First-principles data

r2SCAN predicts that interstitial Ru in alpha-Al2O3 in R-3c (in the lowest form on its migration path) (remark: not checked against measurements) has a relaxation volume for q = +2, E_F at the VBM of 16.0 Å^3 and a relaxation volume of the defect with charge +2, electron chemical potential at the CBM of 31.9 Å^3.
optB88-vdW//rev-vdW-DF2 gives the reaction Ti(CH3)(NH2)Cl3* → Ti(CH3)Cl3* + NH2* on N/Ti-terminated TiN(100) (remark: this method puts whole depositions too far uphill) a surface reaction energy ΔE, each adsorbate in its own cell of 0.20 eV.
RPBE ΔSCF on r²SCAN+rVV10 geometries gives a C atom (bonded to 2 O and C) of intact adsorbed acetic acid on Ir(111) with one fcc-bound O atom per four top-layer Ir atoms (2×2 periodicity) (at a coverage of 0.98/nm²) (remark: at best metastable, as a reacted form is lower) a C 1s binding energy (referenced to the Fermi level, calibrated to one measured line) of 287.51 eV.
r2SCAN gives a Ru interstitial (Ru_i) in monoclinic hafnium(IV) oxide in P21/c (net magnetization 2 μB (q = +2), 1 μB (q = +1)) (remark: the spin is unsure; the host also self-traps holes; such values missed their lab check) a full width at half maximum of the emission band at 0 K for hole capture at charge +1 of 0.49 eV.
ωB97M-V//ωB97X-D3(BJ) gives the gas-phase dissociation HfBr(NMe2)⁻ → HfBr + NMe2⁻ (remark: not checked against measurements) a 0 K dissociation energy of 4.24 eV.
RPBE gives the interface joining the (111) face of fcc copper to the (010) face of MnP-type PtSi (stacking from bottom to top, 24:4 coincidence cell, strain ≤ 1.2%, close-packed rows rotated by 8° from one crystal to the next) (remark: the same calculation in r2SCAN missed its lab check; an idealized interface) a work of adhesion of PtSi on Cu of 1.79 J m-2.
RPBE//rev-vdW-DF2 predicts that CH3C(CH)CH3_ad → CH3C(C)CH3_ad + H_ad on Al-terminated γ-TiAl (110) has an activation energy (E_a) relative to the adsorbed reactant state of 0.42 eV.
r²SCAN on r²SCAN+rVV10 geometries gives a C atom (in C4F2; bonded to C, and to N and 2 Ta of the surface) of reacted hexafluorobutadiene (split into C4F2 (on N and Ta) and 4 × F (on Ta)) on distorted cubic TaN(100) without adsorbates (at a coverage of 0.65/nm²) (remark: the thin slab distorts; the surface is metastable, as it has a lower form; other products may be lower) an initial-state Bader charge of C (no core hole) of -0.18 e, a Q_Bader of C (final state, incl. core-hole charge) of -0.95 e and an adsorbate's uptake of Bader electrons in response to core ionisation (overstates the charge transfer) of 1.27.
PBE0-D3(BJ) predicts that the gas-phase reaction Al(OEt)3 → Al(OH)(OEt)2 + C2H4 has a magnitude of the imaginary frequency at the transition state of 1944 cm⁻¹, a d(C-H) of the breaking bond in the transition state of 1.401 Å, a d(O-C) of the breaking bond in the transition state of 1.874 Å and an O-H distance of the forming bond at the TS of 1.252 Å.
r²SCAN+rVV10 gives tricarbonyl(1,3-cyclohexadiene)ruthenium adsorbed on hydroxylated monoclinic ZrO2(-111), with 4.5 bridging OH per nm² (molecularly adsorbed at 0.75 per nm²) a net Bader charge of the adsorbate of -0.02 e and an adsorption-induced vacuum level shift of -0.38 eV.
HSE06-D3//r²SCAN+rVV10 predicts that O3 on the 2×1 reconstructed Ge(100) surface terminated by one H per dimer atom (coverage 0.78 per nm², reacted: O3H (with H from the surface, on Ge)) (remark: not checked against measurements; other products may be lower) has an E_ads for reactive adsorption from the gas phase (negative if exothermic) of -2.92 eV.
ωB97M-V//ωB97X-D3(BJ) gives the gas-phase dissociative electron attachment e⁻ + SnMe3(OiPr) → SnMe3 + OiPr⁻ (remark: not checked against measurements) a thermochemical threshold at 0 K of 1.85 eV.
r²SCAN+rVV10 predicts that AlN in the wurtzite structure with 12.5% Mg and 12.5% Zr cation substitution in the form of all-dopant cation columns along the c direction (Al36Mg6Zr6N48 cell at its equilibrium lattice parameters) has an ECN of N of 3.8 and a mean N bond length of 1.928 Å.
B3LYP-D4/C-PCM with no outer waters gives the aqueous species SbF2(OH)4⁻ (six-coordinate octahedral, total spin 0) a length of the shortest Sb–F bond of 1.981 Å, a longest Sb–F bond distance of 1.989 Å, a d_min(Sb–OH) of 1.991 Å and a longest Sb–OH bond of 2.000 Å.
a collision-limit estimate on PBE0-D3(BJ) gives the gas-phase reaction GeF2Cl2 → GeFCl2 + F (remark: not checked against measurements) a log10 k_∞ (s⁻¹), upper bound, 200 °C of -35.9, a log10 k_∞ (s⁻¹), upper bound, 300 °C of -26.5 and a log10 k_∞ (s⁻¹), upper bound, 400 °C of -20.0.
PBEsol gives wurtzite AlN (stress-free, uniform polarization reversal through the layered hexagonal structure) a spontaneous polarization P_s (half the switched charge along c) of 133.8 μC/cm².
scalar-relativistic LDA predicts that the isolated neutral Tc–Sb diatomic system (ΔE = E_pair − ΣE_atom, lowest electronic state identified) (remark: not checked against measurements) has an interaction potential at an internuclear distance of 2.4 Å of -3.677 eV.
HSE06 on r²SCAN geometries gives an O atom (bonded to 2 In and 2 Zn; 3.57 Å from the defect) at an O vacancy holding one H (charge +1; as H on metal; the missing O was bonded to 3 In and 1 Zn; nearest metals Zn at 1.8 Å, In at 2.1 Å, In at 2.4 Å, In at 2.5 Å and Ga at 3.6 Å) in am-InGaZnO4 (remark: such values missed their lab check; a learned potential made the glass) a NQCC C_Q for ¹⁷O of 3.44 MHz.
LAK ΔSCF on r²SCAN geometries gives an O atom (neighbours Ga at 1.93 Å (which has 5 O), In at 2.16 Å (4 O), In at 2.17 Å (3 O), In at 2.36 Å (6 O); 2.34 Å from the defect) at an O vacancy holding one H (charge -1; as H on metal; the missing O was bonded to 3 In; nearest metals In at 2.1 Å, In at 2.2 Å, In at 2.3 Å, In at 2.6 Å and In at 3.6 Å) in amorphous multicomponent oxide with In, Ga and Zn cations in a mole ratio of 10:1:1 (remark: not checked against measurements; a learned potential made the glass; it may ionize in a larger cell; metals trap two of the electrons, and in HSE06 such forms are almost never as stable as charge +1; without the cell's charged background, about 0.2 eV higher per unit of positive charge) an O 1s core-level binding energy shift relative to the O average in the defect-free film of 0.27 eV.
r²SCAN+rVV10 predicts that cubic zinc-blende Al0.67Sc0.33N with Ti substituted on 12.5% of the cation sites and 4.17% of the cation sites left vacant for charge compensation (zero external stress, random alloy modelled by one Al24Sc16Ti6N48 SQS) has a unit-cell volume per cation site of 23.92 Å^3.
r²SCAN ΔSCF gives N on Ga's site in wurtzite GaN in P63mc (charge 0, atom: N with 3 N at 1.55 Å, part of the defect) (remark: such values missed their lab check) a N 1s core-electron binding energy shift (ΔCEBE) relative to the pristine lattice of 3.68 eV, an initial-state contribution to the N 1s core-level shift relative to the perfect crystal of 3.43 eV and a final-state contribution to the N 1s core-level shift relative to the perfect crystal of 0.25 eV.
unimolecular rate theory on ωB97M-V//PBE0-D3(BJ) predicts that gaseous OCHNCO (10 Pa diluted in 100 Pa N2) (remark: this method missed its lab check on main-group rates; faster routes may be missing) has a log10(total rate constant/s⁻¹) for single-step unimolecular thermal decomposition at 100 °C of -18.6, a log10(total rate constant/s⁻¹) for single-step unimolecular thermal decomposition at 200 °C of -11.7, a log10(total rate constant/s⁻¹) for single-step unimolecular thermal decomposition at 300 °C of -7.3, a log10(total rate constant/s⁻¹) for single-step unimolecular thermal decomposition at 400 °C of -4.3 and a temperature at which the overall one-step unimolecular dissociation rate reaches 0.01 s⁻¹ of 510 °C.
HSE06 on r²SCAN+rVV10 geometries gives Ti in place of Al at the 180° domain wall on (10-10) in wurtzite AlN (the zigzag inversion boundary IDB*, charge +1, one defect per 93 Å² of wall, wall moving held flat) (remark: not checked against measurements) a total barrier to moving the same area of domain wall with no defect present of 3.071 eV.
PBEsol predicts that the band of the twist of SiH2 bonded to Cl and Si (one mode per cell) at the reacting site after the step SiH2Cl2(g) → SiH2Cl* + Cl* (at two bonded surface atoms (bare Si and bare Si)) on otherwise H-covered Si(110) (1.3 nm² cell) (remark: not checked against measurements; the product may have lower forms) has an IR intensity per cell with the field normal to the surface of 1.2 km/mol.
r²SCAN+rVV10 predicts that HfCp(NMe2)3 adsorbed on α-cristobalite SiO2(101) with 2.4 OSiMe3 and 2.4 OH per nm² (coverage 0.61 per nm², intact) (remark: not checked against measurements; distant slab atoms move, so it may depend on the cell's size; one of several forms of this termination) has a ΔE_ads (negative means binding) of -0.77 eV.
scalar-relativistic r²SCAN predicts that an isolated pair of neutral Cd and Xe atoms (lowest electronic state found) has a HOMO energy at 3.75 Å of -5.68 eV.
B2GP-PLYP-D3(BJ)//ωB97X-D3(BJ) gives the gas-phase dissociation BF3(PMe3) → BF3 + PMe3 (remark: not checked against measurements) a ΔE_diss(0 K) of 0.67 eV.
rev-vdW-DF2 gives CH3C(C)CH2* → CH3C(C)CH* + H* on the Al-terminated RuAl(100) surface (remark: this method missed its lab check) an activation energy (E_a) relative to the adsorbed reactant state of 1.28 eV.
RPBE on rescaled rev-vdW-DF2 geometries gives substitutional B at the Al site 4.2 Å below the Al/Ni-terminated NiAl(110) surface (remark: the same calculation in rev-vdW-DF2 missed its lab check on pure metals) a ΔE_sub (B from BH3(g) − 3/2 H2(g), Al to Al(s)) of 1.31 eV.
ωB97M-V//ωB97X-D3(BJ) gives the gas-phase reaction CH3CH2OH + cyclo[CH2SiH2CH2SiH2] → CH3CH2OSiH2CH2SiH2CH3 (second reactant: a molecular model of a carbosilane ring of two Si; surface modeled: a low-k organosilicate) (remark: not checked against measurements) an enthalpy of activation at 298 K (singlet pathway, from separated reactants) of 105.4 kJ mol⁻¹.
LDA gives a 0°-aligned WS2 bilayer undergoing interlayer slip from AbA-BcB to AbA-CaC stacking (out-of-plane pressure of 2 GPa, stacking labeled bottom to top, anions in uppercase) (remark: not checked against measurements) a line energy of a shear domain wall in the Frenkel-Kontorova model of 1.464 eV/nm, a Frenkel-Kontorova tensile soliton energy of 2.319 eV/nm and a Frenkel–Kontorova width of a tensile-type domain wall of 4.66 nm.
r²SCAN with HSE06 band edges + a polaron self-interaction correction predicts that Mg on In's site in InAl7N8 in Cm (an ordered alloy) (remark: the host's gap may be too narrow; this method missed its lab check) has an acceptor level (0/-) above E_v of 1.01 eV and an acceptor level (0/-) below E_c of 3.52 eV.